Simulation summary

Task: estimate the r2SCAN meta-GGA result for Al(001)/Si(001) interface with B on the Si site (1.69×10¹⁴/cm²) (remark: the contact is strongly strained; a lone dopant may differ; an idealized interface; this method failed its lab check).
Answer: energy relative to the main interface site (in place of Al, in the interior of Al) 1.09 eV

Q: What does r2SCAN meta-GGA give for aluminum replacing silicon at the interface between PtSi(001) and Si(001) (0.84×10¹⁴/cm²) (remark: an idealized interface; this method failed its lab check)?
A: The energy relative to the main interface site (in place of Si, in the interior of Si) is 2.02 eV, the energy relative to the main interface site (in place of Si, in the seventh atomic layer of Si) is 2.01 eV, the energy relative to the main interface site (in place of Si, in the third atomic layer of Si) is 1.61 eV, the energy relative to the main interface site (in place of Si, in the first atomic layer of Si) is 0.82 eV, the energy relative to the main interface site (in place of Si, in the second atomic layer of PtSi) is 0.27 eV and the energy relative to the main interface site (in place of Si, in the fourth atomic layer of PtSi) is 0.00 eV.

Q: What does HSE06 hybrid DFT give for B-for-Si substitution at the TiSi2(311)/Si(111) interface, TiSi2 in the C54 phase (1.3×10¹⁴/cm²) (remark: another sort of site lies lower; a nearly equal site gives another shift; the contact is strongly strained; a lone dopant may differ; an idealized interface; the same calculation in r2SCAN failed its lab check)?
A: The energy relative to the main interface site (in place of Si, in the interior of Si) is 0.94 eV, the energy relative to the main interface site (in place of Si, in the third atomic layer of Si) is 0.18 eV, the energy relative to the main interface site (in place of Si, in the second atomic layer of Si) is 0.09 eV, the energy relative to the main interface site (in place of Si, in the first atomic layer of Si) is 0.00 eV and the energy relative to the main interface site (in place of Si, in the interior of C54-TiSi2) is 1.90 eV.

Task: estimate the r2SCAN meta-GGA result for a substitutional Mg impurity (Ga or In site) at the In0.25Ga0.75As/GaAs(001) interface (1.56×10¹⁴/cm²).
Answer: energy relative to the main interface site (in place of Ga, in the interior of GaAs) 0.25 eV, energy relative to the main interface site (in place of Ga, in the seventh atomic layer of GaAs) 0.24 eV, energy relative to the main interface site (in place of Ga, in the third atomic layer of GaAs) 0.19 eV, energy relative to the main interface site (in place of Ga, in the first atomic layer of GaAs) 0.17 eV, energy relative to the main interface site (in place of In, in the second atomic layer of In0.25Ga0.75As) 0.23 eV and energy relative to the main interface site (in place of Ga, in the second atomic layer of In0.25Ga0.75As) 0.00 eV

Task: estimate the r2SCAN meta-GGA result for S in place of Ge at the interface of NiGe(212) on Ge(001) (1.55×10¹⁴ per cm²) (remark: a nearly equal site gives another shift; the contact is strongly strained; an idealized interface; this method failed its lab check).
Answer: energy relative to the main interface site (in place of Ge, in the interior of NiGe) 0.43 eV

Task: estimate the r2SCAN meta-GGA result for nitrogen replacing germanium at the interface between NiGe(001) and Ge(001) (1.03×10¹⁴/cm²) (remark: another sort of site lies lower; the contact is strongly strained; an idealized interface; this method failed its lab check).
Answer: energy relative to the main interface site (in place of Ni, in the interface) -0.17 eV, energy relative to the main interface site (in place of Ni, in the interior of NiGe) 0.84 eV and energy relative to the main interface site (in place of Ge, in the interior of NiGe) 2.20 eV

Q: What does HSE06 hybrid DFT give for Sb in place of As at the interface of AlAs on GaAs(001) (1.56×10¹⁴ per cm²)?
A: The energy relative to the main interface site (in place of As, in the interior of GaAs) is 0.00 eV, the energy relative to the main interface site (in place of As, in the third atomic layer of GaAs) is 0.00 eV and the energy relative to the main interface site (in place of As, in the interior of AlAs) is 0.27 eV.

Q: What does HSE06 hybrid DFT give for Sb in place of As at the interface of Pt(001) on GaAs(001) (1.56×10¹⁴ per cm²) (remark: an idealized interface; the same calculation in r2SCAN failed its lab check on Si and Ge)?
A: The energy relative to the main interface site (in place of As, in the interior of GaAs) is 0.36 eV, the energy relative to the main interface site (in place of As, in the fourth atomic layer of GaAs) is 0.31 eV and the energy relative to the main interface site (in place of As, in the second atomic layer of GaAs) is 0.00 eV.

Task: estimate the HSE06 hybrid DFT result for H as an interstitial at the interface of TiSi(001) on Si(111) (1.95×10¹⁴ per cm²) (remark: the contact is strongly strained; an idealized interface; the same calculation in r2SCAN failed its lab check).
Answer: energy relative to the main interface site (as an interstitial, in the interior of Si) 1.48 eV, energy relative to the main interface site (as an interstitial, in the interface) 0.00 eV and energy relative to the main interface site (as an interstitial, in the interior of TiSi) 0.01 eV

Q: What does r2SCAN meta-GGA give for P in place of Si at the interface of TiSi(111) on Si(001) (1.12×10¹⁴ per cm²) (remark: an idealized interface; this method failed its lab check)?
A: The energy relative to the main interface site (in place of Si, in the interior of Si) is 1.21 eV, the energy relative to the main interface site (in place of Si, in the seventh atomic layer of Si) is 1.08 eV, the energy relative to the main interface site (in place of Si, in the third atomic layer of Si) is 0.51 eV, the energy relative to the main interface site (in place of Si, in the first atomic layer of Si) is 0.50 eV, the energy relative to the main interface site (in place of Si, in the first atomic layer of TiSi) is 0.17 eV and the energy relative to the main interface site (in place of Si, in the second atomic layer of TiSi) is 0.00 eV.

Task: estimate the HSE06 hybrid DFT result for H as an interstitial at the interface of NiGe(101) on Ge(111) (1.79×10¹⁴ per cm²) (remark: an idealized interface; the same calculation in r2SCAN failed its lab check).
Answer: energy relative to the main interface site (as an interstitial, in the interior of Ge) 1.70 eV, energy relative to the main interface site (as an interstitial, in the interface) 0.00 eV and energy relative to the main interface site (as an interstitial, in the interior of NiGe) 0.69 eV

Q: What does r2SCAN meta-GGA give for lanthanum substitution for cobalt at the seven-fold CoSi2(001)/Si(001) interface (1.69×10¹⁴/cm²) (remark: another sort of site lies lower; the contact is strongly strained; an idealized interface; this method failed its lab check)?
A: The energy relative to the main interface site (in place of Co, in the interface) is 0.00 eV, the energy relative to the main interface site (as an interstitial, in the interface) is -0.06 eV, the energy relative to the main interface site (in place of Co, in the interior of CoSi2) is 5.19 eV and the energy relative to the main interface site (in place of Si, in the interior of CoSi2) is 4.86 eV.

Q: What does HSE06 hybrid DFT give for As-for-Si substitution at the C49-TiSi2(010)//Si(001) interface (1.69×10¹⁴/cm²) (remark: the contact is strongly strained; an idealized interface; the same calculation in r2SCAN failed its lab check)?
A: The energy relative to the main interface site (in place of Si, in the interior of Si) is 1.49 eV, the energy relative to the main interface site (in place of Si, in the third atomic layer of Si) is 0.99 eV, the energy relative to the main interface site (in place of Si, in the first atomic layer of C49-TiSi2) is 0.00 eV and the energy relative to the main interface site (in place of Si, in the interior of C49-TiSi2) is 1.39 eV.

Task: estimate the r2SCAN meta-GGA result for interstitial O at the TiSi(111)/Si(001) interface (1.12×10¹⁴/cm²) (remark: another sort of site lies lower; an idealized interface; this method failed its lab check).
Answer: energy relative to the main interface site (as an interstitial, in the interior of Si) 0.79 eV, energy relative to the main interface site (as an interstitial, in the interface) 0.00 eV, energy relative to the main interface site (in place of Si, in the interface) -0.37 eV, energy relative to the main interface site (in place of Si, in the interior of TiSi) 1.68 eV and energy relative to the main interface site (as an interstitial, in the interior of TiSi) 1.99 eV

Q: What does HSE06 hybrid DFT give for interstitial Cl at the TiSi(010)/Si(110) interface (1.59×10¹⁴/cm²) (remark: another sort of site lies lower; the contact is strongly strained; this method puts another site lower; a lone dopant may differ; an idealized interface; the same calculation in r2SCAN failed its lab check)?
A: The energy relative to the main interface site (as an interstitial, in the interior of Si) is 2.19 eV, the energy relative to the main interface site (as an interstitial, in the interface) is -0.11 eV, the energy relative to the main interface site (in place of Si, in the first atomic layer of Si) is -0.89 eV and the energy relative to the main interface site (as an interstitial, in the interior of TiSi) is 4.46 eV.

Q: What does r2SCAN meta-GGA give for Si→S substitution at the NiSi2/Si(111) interface (type B) (1.95×10¹⁴/cm²) (remark: a lone dopant may differ; an idealized interface; this method failed its lab check)?
A: The energy relative to the main interface site (in place of Si, in the interior of NiSi2) is 1.16 eV.